First-principles data

Compound & Symmetry & System & Functional & Remark & Result \\
\hline
4H-SiC & P63mc & vacancy of C next to interstitial H, on the quasi-cubic site of C, net spin 1 μB at charge 0 and 0 μB at charge -1 & r2SCAN + one-dimensional multiphonon theory with HSE06 coupling & such values missed their lab check badly, and real capture can be far faster & electron capture cross section by direct multiphonon emission at 300 K for the defect in charge state 0 2.5e-15 cm² \\
SiH2(NEt2)2 adsorbed on bare hexagonal La2O3(0001) & - & coverage 0.62 per nm², intact & ωB97M-V//r2SCAN+rVV10 & not checked against measurements & adsorption energy, defined as E(adsorbate/surface) − E(surface) − E(free adsorbate) -2.05 eV \\